DFT results

melt-quenched amorphous InGaZnO$_4$ (quench rate 270 K/ps), O atom (bonded to 1 In, 1 Ga and 1 Zn at 1.82 to 2.11 Å), non-defective cell, melt-quench realization 6 by r2SCAN (remark: such values missed their lab check; a learned potential made the glass) => quadrupole coupling C_Q of ¹⁷O 5.43 MHz, field-gradient asymmetry η 0.34